Compound & Space group & System & Theory & Surface energy γ [J/m²] \\
\hline
ZnCrO4 & Cmcm & (111) surface, no spin & r²SCAN+rVV10 & 0.71 \\